Calculated properties

Formula & Space group & System & Functional & Remark & Result \\
\hline
amorphous In-Ga-Zn oxide (In:Ga:Zn = 2:3:1) & - & Ga atom (bonded to 4 O; 2.80 Å from the defect) at an O vacancy (charge 0; the missing O was bonded to 3 In and 1 Ga; nearest metals In at 1.7 Å, In at 2.3 Å, Ga at 2.5 Å, Ga at 2.8 Å and In at 2.8 Å) & HSE06 on r²SCAN geometries & such values missed their lab check; a learned potential made the glass; the sign means little, as η is near 1 & quadrupole coupling C_Q of ⁷¹Ga 21.1 MHz \\
wurtzite-structure ZnS with 16.7% of its cation sites occupied by Ca & - & 0 GPa, one Zn40Ca8S48 quasirandom supercell, lowest of the unconstrained ferroelectric switching paths found, 48 formula units & HSE06 on r²SCAN+rVV10 geometries & - & calculated band gap (at the transition state) 3.2 eV \\
zinc blende ZnSe & F-43m, #216 & C_Se, N_defect = 1e20 cm^-3, charge state -2, free-carrier scattering omitted & PBEsol (partly with r²SCAN force constants) + T-matrix and Boltzmann transport & the same calculation in r2SCAN missed its lab check on dopants that give free carriers; the defect's scattering is probably a little low & lattice thermal conductivity at 300 K (with only the defect's force-constant change) 14.8 W/(m K) \\
pristine ruthenium (0001) substrate & - & C atom (in C2H6N; bonded to 3 H and N; C-N 1.44 Å) of the adsorbed product of the step Ta(NMe2)5 → Ta(NMe2)4* + NMe2*, adsorbed at a surface density of 0.99 × 10¹⁴ per cm² & RPBE ΔSCF on r²SCAN+rVV10 geometries & not checked against measurements; the product may have lower forms & core-level C 1s binding-energy shift (relative to C bonded to 3 H and N in gaseous Ta(NMe2)5, after adding the adsorbate-free surface's work function) -0.27 eV \\
a free-standing (110) film of 10 cation layers cut from rock salt (Fm-3m) GaN & - & 2×2 cell, with 3 H2O taken up on each face per 50 Å² cell & LDA on r²SCAN+rVV10 geometries & not checked against measurements & energy of the crystal that it was cut from relative to the bulk wurtzite (P63mc) phase 872.5 meV per cation \\
amorphous In-Zn oxide (In:Zn = 1:2) & - & Zn atom (bonded to 4 O; 3.79 Å from the defect) at an O vacancy holding one H (charge +1; as H on metal; the missing O was bonded to 3 In and 2 Zn; nearest metals Zn at 1.9 Å, In at 2.1 Å, In at 2.5 Å, In at 2.7 Å and Zn at 2.7 Å) & LAK on r²SCAN geometries & such values missed their lab check; a learned potential made the glass & quadrupole coupling C_Q of ⁶⁷Zn -17.4 MHz \\
MoSi2 (moly disilicide) & I4/mmm, #139 & stoichiometric composition & RPBE + transition-state theory with r²SCAN vibrations & the same calculation in r2SCAN missed its lab check on diffusion in compounds; may not be converged with the cell's size; a lower path may exist & Arrhenius activation energy at 300 °C of the net-transport (not tracer) diffusivity of whole formula units (in the basal plane) 6.32 eV; log10 of the net-transport (not tracer) diffusivity of whole formula units in cm²/s at 100 °C (in the basal plane) -83.7; log10 of the net-transport (not tracer) diffusivity of whole formula units in cm²/s at 300 °C (in the basal plane) -53.9; log10 of the net-transport (not tracer) diffusivity of whole formula units in cm²/s at 400 °C (in the basal plane) -45.7 \\
adsorbate-free monoclinic ZrO2(001) surface & - & ordered monolayer of the carboxylic acid C11H5F17O2 (R-COOH → RCOO* + H*, R = 1H,1H,2H,2H-perfluorodecyl, H* on a surface anion), 1.86 × 10¹⁴ molecules/cm², 1 per cell & optB88-vdW on rev-vdW-DF2 geometries & this kind of calculation missed its lab check; such changes were mostly too negative; the surface may rebuild to a lower form; includes a rearrangement of the surface & change in work function on coating (the step in the vacuum level, with no band bending) -0.50 eV \\
interstitial H in amorphous In-Hf-Zn-O with an In:Hf:Zn atomic ratio of 3:1:2 & - & site-averaged value & HISS & a learned potential made the glass; not checked against measurements; leaves out levels buried in the valence band, so may be too shallow; some of its traps are shallow in r2SCAN, and may ionise in a larger cell & filled Kohn-Sham defect level relative to the conduction band minimum (charge -1, as a hydroxyl beside two trapped electrons) -1.58 eV \\
Al(C2H5)2(dmap) adsorbed on Al/Cu-terminated θ-CuAl2(101) & - & dmap: 1-dimethylamino-2-propoxide & detailed balance with unit sticking on rev-vdW-DF2 & this method missed its lab check on binding energies & log10 of the desorption rate constant in s⁻¹ (200 °C) 2.0; log10 of the desorption rate constant in s⁻¹ (300 °C) 4.9; log10 of the desorption rate constant in s⁻¹ (400 °C) 6.8 \\
hydrogen interstitial (H_i) in amorphous In-Sn oxide with In:Sn = 9:1 & - & 153-atom cell, configuration 3, Fermi energy at the conduction band edge, ½H2 reference & r²SCAN & a learned potential made the glass; not checked against measurements & formation energy at the most stable site (charge +1) -1.64 eV; formation energy at the most stable site (charge -1, counting only the hydride at -1) 1.31 eV \\
vacuum-separated Hf0.5Zr0.5O2 (101) slab containing 6 cation planes and constructed from the tetragonal structure (space group P42/nmc) & - & indexed on a 3.6 × 3.6 × 5.2 Å cell, Hf and Zr in alternate planes, 1×2 cell, bare, doped with 2 Y for Hf and 1 O vacancy per 90 Å² cell, dopants in the middle layers & r²SCAN on r²SCAN+rVV10 geometries & not checked against measurements; its sign can depend on which middle layer the dopants took & change on doping in the vacuum-level step (face with the higher vacuum level before doping minus face with the lower vacuum level before doping) 0.05 eV \\